r2SCAN+rVV10 + harmonic transition-state theory on rescaled rev-vdW-DF2 geometries and vibrations predicts that inward diffusion of F at the Si/Ti-terminated C54-TiSi2(131) surface (axes a < b < c, the most weakly bound atom of an adsorbed layer of 9.5 F atoms/nm² (7 per cell), with the others left on the surface, from its most stable site on the surface to that up to 2.15 Å deep) (remark: not checked against measurements; metastable, as a structure with a displaced host atom lies lower; rough, as the saddle is mainly a motion of other atoms; the saddle leads to a state with another adatom moved) has a rate constant at 200 °C expressed as log₁₀(k/s⁻¹) of -23.6, a rate constant at 300 °C expressed as log₁₀(k/s⁻¹) of -17.3 and a rate constant at 400 °C expressed as log₁₀(k/s⁻¹) of -12.9.
rev-vdW-DF2 + harmonic transition-state theory gives inward hopping of S atoms at the TiSi(210) surface with Si/Ti termination (axes b < c < a, 1.0 S atoms/nm², from its most stable site on the surface to that up to 2.15 Å deep) (remark: not checked against measurements; the saddle leads to a state with a displaced host atom) a rate constant at 200 °C expressed as log₁₀(k/s⁻¹) of -27.8, a rate constant at 300 °C expressed as log₁₀(k/s⁻¹) of -20.8 and a rate constant at 400 °C expressed as log₁₀(k/s⁻¹) of -15.9.
r2SCAN+rVV10 + harmonic transition-state theory on rescaled rev-vdW-DF2 geometries and vibrations predicts that inward diffusion of N at the Mo(100) surface (the most weakly bound atom of an adsorbed layer of 5.0 N atoms/nm² (4 per cell), with the others left on the surface, from its most stable site on the surface to that up to 2.15 Å deep) (remark: not checked against measurements) has a rate constant at 200 °C expressed as log₁₀(k/s⁻¹) of -15.3, a rate constant at 300 °C expressed as log₁₀(k/s⁻¹) of -10.4 and a rate constant at 400 °C expressed as log₁₀(k/s⁻¹) of -7.0.
transition-state theory on r2SCAN+rVV10 predicts that the reaction Ge-Ge + H2 → Ge-H + H-Ge of one molecule with one Ge-Ge bond in amorphous phase of GeSe (for cleavage of one 2.7 Å bond chosen for its low TS energy, with attack on Ge bound to 3 Se and 1 Ge, the leaving-group Ge joined to 2 Se and 2 Ge at 101°, 113° and 127° to the cleaved bond) (remark: not checked against measurements; a learned potential made the glass; other bonds change too; may be several orders of magnitude too high; no tunnelling or back reaction) has a log10 of the reaction rate constant k in s⁻¹ at 25 °C, starting from the molecular precursor state beside the bond of 6.8 and a log10 of the reaction rate per bond in s⁻¹ at 25 °C, in equilibrium with the gas at 1 bar of -7.6.
transition-state theory on r2SCAN+rVV10 predicts that the reaction Si-C + CH3OH → Si-OCH3 + H-C of one molecule with one Si-C bond in Si₂₈B₂₄N₅₄C₈H₁₀ model of amorphous SiBCN with 8 at.% hydrogen (single typical site: bond length 1.9 Å, Si under attack with 3 N and 1 C neighbors, departing C with 2 B and 2 Si neighbors and angles to the bond of 99°, 107° and 119°) (remark: not checked against measurements; the glass is a bond-switching model; other bonds change too; this glass's gap and easiest reactions may be those of defects; may be several orders of magnitude too high; the highest of 2 saddles; includes the molecule's move from another atom, where it may react more easily; no tunnelling or back reaction) has a log10 of the reaction rate constant k in s⁻¹ at 25 °C, starting from the molecular precursor state beside the bond of -108.9.
rev-vdW-DF2 + harmonic transition-state theory gives C diffusion toward the bulk at the Sc-terminated ScSi(010) surface (axes c < a < b, 1.7 C atoms/nm², from its most stable site up to 2.15 Å deep to that 2.15 to 4.3 Å deep) (remark: not checked against measurements; a host atom moved far off its site) a rate constant at 200 °C expressed as log₁₀(k/s⁻¹) of -5.2, a rate constant at 300 °C expressed as log₁₀(k/s⁻¹) of -2.1 and a rate constant at 400 °C expressed as log₁₀(k/s⁻¹) of 0.0.
transition-state theory on r2SCAN+rVV10 gives the reaction Ca-O + H2 → Ca-H + H-O of one molecule with one Ca-O bond in amorphous CaMgSi2O6 (at one 2.47 Å bond picked as typical, with the attacked Ca bonded to 5 O, and the leaving O to 1 Si, 2 Mg and 1 Ca at angles of 92°, 97° and 117° to the bond) (remark: not checked against measurements; a learned potential made the glass; other bonds change too; may be several orders of magnitude too high; the search is unsure in glasses with a metal; rough, as the saddle's unstable mode wasn't resolved; no tunnelling or back reaction) a log10 of the reaction rate constant k in s⁻¹ at 25 °C, starting from the molecular precursor state beside the bond of -34.4.
rev-vdW-DF2 + harmonic transition-state theory gives oxygen outdiffusion at the tungsten (100) surface (θ_O = 1.2 nm⁻², IS: lowest subsurface minimum at depth ≤ 2.15 Å, FS: lowest on-surface minimum) (remark: this method missed its lab check) a rate constant at 200 °C expressed as log₁₀(k/s⁻¹) of 4.8, a rate constant at 300 °C expressed as log₁₀(k/s⁻¹) of 6.1 and a rate constant at 400 °C expressed as log₁₀(k/s⁻¹) of 7.1.
RPBE + harmonic transition-state theory on rescaled rev-vdW-DF2 geometries and vibrations gives inward hopping of N atoms at the NiAl(110) surface with Al/Ni termination (N coverage 5.7 nm⁻² (4 per cell), least strongly bound atom, lowest-energy subsurface site at depth ≤ 2.15 Å → lowest-energy site at depth 2.15–4.3 Å, others stay on the surface) (remark: not checked against measurements) a rate constant at 200 °C expressed as log₁₀(k/s⁻¹) of 12.1, a rate constant at 300 °C expressed as log₁₀(k/s⁻¹) of 12.3 and a rate constant at 400 °C expressed as log₁₀(k/s⁻¹) of 12.4.
transition-state theory on r2SCAN+rVV10 predicts that the reaction Si-O + HBr → Si-Br + H-O of one molecule with one Si-O bond in amorphous phase of La₂Si₂O₇ (local geometry of one site selected for a low transition state: Si–O 1.66 Å, Si–O–Si 123°, 4 O nearest neighbours at the attacked Si, 2 Si at the leaving O) (remark: not checked against measurements; a learned potential made the glass; other bonds change too; may be several orders of magnitude too high; the search is unsure in glasses with a metal; the highest of 2 saddles; the molecule is no longer intact at the start; rough, as the saddle's unstable mode wasn't resolved; no tunnelling or back reaction) has a log10 of the reaction rate constant k in s⁻¹ at 25 °C, starting from the molecular precursor state beside the bond of 4.6.
BEEF-vdW + harmonic transition-state theory on rescaled rev-vdW-DF2 geometries and vibrations predicts that N out-diffusion at the Si-terminated MnP-type RhSi(011) surface (b < a < c setting, least strongly bound N of an adlayer of 5.1 nm⁻² (4/cell), others kept on the surface, most stable subsurface site (≤ 2.15 Å deep) → most stable surface site) (remark: not checked against measurements; the saddle leads to a state with another adatom moved) has a rate constant at 200 °C expressed as log₁₀(k/s⁻¹) of 2.4, a rate constant at 300 °C expressed as log₁₀(k/s⁻¹) of 4.3 and a rate constant at 400 °C expressed as log₁₀(k/s⁻¹) of 5.6.
transition-state theory on r2SCAN+rVV10 gives the reaction Si-O + H2S → Si-SH + H-O of one molecule with one Si-O bond in porous organosilicate glass (SiCOH) with two methyl groups to three Si (modelled as Si27C18O45H54) (at one 1.62 Å bond picked as typical, with the attacked Si bonded to 3 O and 1 C, and the leaving O to 2 Si at an angle of 141° to the bond) (remark: not checked against measurements; the glass is a bond-switching model; may be several orders of magnitude too high; rough, as the saddle's unstable mode wasn't resolved; no tunnelling or back reaction) a log10 of the reaction rate constant k in s⁻¹ at 25 °C, starting from the molecular precursor state beside the bond of -24.5 and a log10 of the reaction rate per bond in s⁻¹ at 25 °C, in equilibrium with the gas at 1 bar of -26.1.
BEEF-vdW + harmonic transition-state theory on rescaled rev-vdW-DF2 geometries and vibrations predicts that inward hopping of O atoms at the stepped (101̄5) facet of Ru (weakest-bound atom of a 14.8 atoms/nm² O adlayer (15 per supercell), from its preferred adsorption site to its preferred subsurface site in the top 2.15 Å, others still adsorbed) (remark: not checked against measurements; the highest saddle may be that of a move along the surface) has a rate constant at 200 °C expressed as log₁₀(k/s⁻¹) of -9.5, a rate constant at 300 °C expressed as log₁₀(k/s⁻¹) of -5.6 and a rate constant at 400 °C expressed as log₁₀(k/s⁻¹) of -2.8.
BEEF-vdW + harmonic transition-state theory on rescaled rev-vdW-DF2 geometries and vibrations predicts that Cl diffusion toward the bulk at the Si-terminated NbSi₂(101̄2) surface (Cl coverage 1.0 atoms/nm², from the most stable surface site to the most stable subsurface site up to 2.15 Å deep) (remark: not checked against measurements; a host atom moved far off its site; a lower route may have been missed; rough, as the saddle is mainly a motion of other atoms) has a rate constant at 200 °C expressed as log₁₀(k/s⁻¹) of -61.7, a rate constant at 300 °C expressed as log₁₀(k/s⁻¹) of -48.8 and a rate constant at 400 °C expressed as log₁₀(k/s⁻¹) of -39.7.
rev-vdW-DF2 + harmonic transition-state theory gives outward O diffusion at ZrSi₂(021) (Si-terminated) (axes c < a < b, the most weakly bound atom of an adsorbed layer of 9.8 O atoms/nm² (6 per cell), with the others left on the surface, from its most stable site up to 2.58 Å deep to that on the surface) (remark: not checked against measurements; metastable, as a structure with a displaced host atom lies lower; magnetic, but relaxed without spin) a rate constant at 200 °C expressed as log₁₀(k/s⁻¹) of 9.6, a rate constant at 300 °C expressed as log₁₀(k/s⁻¹) of 10.2 and a rate constant at 400 °C expressed as log₁₀(k/s⁻¹) of 10.6.
r2SCAN+rVV10 + harmonic transition-state theory on rescaled rev-vdW-DF2 geometries and vibrations predicts that inward diffusion of N at the Al/Ru-terminated RuAl(110) surface (1.3 N atoms/nm², from its most stable site up to 2.15 Å deep to that 2.15 to 4.3 Å deep) (remark: not checked against measurements; the slab may have a lower magnetic state) has a rate constant at 200 °C expressed as log₁₀(k/s⁻¹) of -3.2, a rate constant at 300 °C expressed as log₁₀(k/s⁻¹) of -0.4 and a rate constant at 400 °C expressed as log₁₀(k/s⁻¹) of 1.6.
RPBE + harmonic transition-state theory on rescaled rev-vdW-DF2 geometries and vibrations gives outward diffusion of N at the Rh(100) surface (the most weakly bound atom of an adsorbed layer of 10.4 N atoms/nm² (6 per cell), with the others left on the surface, from its most stable site 2.15 to 4.3 Å deep to that up to 2.15 Å deep) (remark: not checked against measurements; a whole plane shifted sideways, so it may depend on the slab's size) a rate constant at 200 °C expressed as log₁₀(k/s⁻¹) of 5.5, a rate constant at 300 °C expressed as log₁₀(k/s⁻¹) of 6.8 and a rate constant at 400 °C expressed as log₁₀(k/s⁻¹) of 7.7.
RPBE + harmonic transition-state theory on rescaled rev-vdW-DF2 geometries and vibrations predicts that inward diffusion of H at the ferromagnetic Ni(111) surface (14.7 H atoms per nm² adsorbed (7 per cell), weakest-bound atom only, from the most stable surface site to the most stable site no deeper than 2.15 Å, remaining H left on the surface, over-the-barrier only) (remark: not checked against measurements; the saddle leads to a state with another adatom moved) has a rate constant at 200 °C expressed as log₁₀(k/s⁻¹) of 6.0, a rate constant at 300 °C expressed as log₁₀(k/s⁻¹) of 7.3 and a rate constant at 400 °C expressed as log₁₀(k/s⁻¹) of 8.2.